Simulation summary

SCAN run on CrB3 (space group R-3m) (remark: doubtful: it includes the strain energy of another functional's geometry) finished: formation enthalpy = -0.26 eV atom⁻¹
HSE06+D3(BJ) run on monoclinic ZrSeTe (space group C2/m, no. 12) (remark: doubtful: it includes the strain energy of another functional's geometry) finished: formation enthalpy = -1.27 eV atom⁻¹
LDA run on hexagonal HfAuB4 (space group P6/mmm, no. 191) finished: formation enthalpy = -0.09 eV atom⁻¹
r2SCAN run on orthorhombic copper cadmium germanium sulfide (space group Ama2, no. 40) finished: formation enthalpy = -0.42 eV atom⁻¹
MS0 run on orthorhombic PbCu2O3 (space group Pmmn, no. 59) (remark: doubtful: it includes the strain energy of another functional's geometry) finished: formation enthalpy = -0.74 eV atom⁻¹
MS-B86bl run on Mg5ZrTa3 (space group C2/c) (remark: doubtful: it includes the strain energy of another functional's geometry) finished: formation enthalpy = 0.16 eV atom⁻¹
PBEsol+D3(BJ) run on tetragonal BaSrCa2Sb2O (space group I4mm, no. 107) (remark: doubtful: it includes the strain energy of another functional's geometry) finished: formation enthalpy = -1.74 eV atom⁻¹
SevenNet-0 (machine-learned potential) run on Cr3NiSi4 (space group R3) finished: formation enthalpy = -0.41 eV atom⁻¹
vdW-DF-C09 run on monoclinic Ti5S4Se6 (space group Cm, no. 8), ordered Cm structure with 47% unlike-atom pairs (remark: doubtful: it includes the strain energy of another functional's geometry) finished: formation enthalpy = -1.42 eV atom⁻¹
HSE06+D3(BJ) run on rhombohedral Sb2S2Se (space group R3m, no. 160) finished: formation enthalpy = -0.29 eV atom⁻¹
PBEsol run on Al5N3As2 (space group C2) finished: formation enthalpy = -0.84 eV atom⁻¹
PBEsol run on Al2BN2Sb (space group P3m1) finished: formation enthalpy = -0.48 eV atom⁻¹
LDA run on monoclinic C2H6Cu (space group P2_1/c, no. 14) (remark: doubtful: it includes the strain energy of another functional's geometry) finished: formation enthalpy = 0.04 eV atom⁻¹
LAK run on monoclinic BaSrSb2O6 (space group Cm, no. 8) (remark: doubtful: it includes the strain energy of another functional's geometry) finished: formation enthalpy = -2.27 eV atom⁻¹
MACE-MPA-0 (machine-learned potential) run on orthorhombic InAl2B2Sb4P (space group Imm2, no. 44) finished: formation enthalpy = 0.10 eV atom⁻¹
optB86b-vdW run on orthorhombic Cu3MnO4 (space group Cmmm, no. 65) (remark: doubtful: it includes the strain energy of another functional's geometry) finished: formation enthalpy = -0.92 eV atom⁻¹